bare Ta(110) substrate, ordered monolayer of the phosphonic acid C12H11O3P (R-PO(OH)2 → RPO3H* + ½ H2, R = biphenyl-4-yl), areal density 5.21 nm⁻², 2-molecule supercell; rev-vdW-DF2 (remark: a proton has passed between the heads, so the equation gives their average form); average number of bonds between adsorbate and surface, N_b 2 per molecule; avg. bond length, adsorbate O to substrate Ta 2.15 Å
uncovered (110) surface of TiO₂ with the rutile structure, ordered monolayer of the sulfonic acid C6H6O3S (R-SO3H → RSO3* + H*, R = phenyl, H* on a surface anion), areal density 3.49 nm⁻², 2-molecule supercell; rev-vdW-DF2 (remark: sensitive to the slab's thickness); average number of bonds between adsorbate and surface, N_b 1.5 per molecule; avg. bond length, adsorbate O to substrate Ti 2.05 Å